Calculated properties

Formula; Space group; Case; Functional; Remark; Result; experimental value
Rh5Cu; #123; at 12 GPa; r²SCAN; -; ΔV/V -4.155 %; -
ZnTe (zinc telluride); #181; +2.25% uniaxial strain along [0001]; r²SCAN; -; calculated energy band gap 1.0 eV; unstrained ZnTe (F-43m): band gap 2.28 eV (298 K)
Ga3AlAs3Sb; R3m; +2.4% shear strain between [0001] and [1-100]; r²SCAN; without LO-TO splitting; highest phonon wavenumber at q = 0 (without LO–TO splitting) 341 1/cm; -
half-Heusler HfIrSb; F-43m; -; AK13; -; calculated energy band gap 1.3 eV; -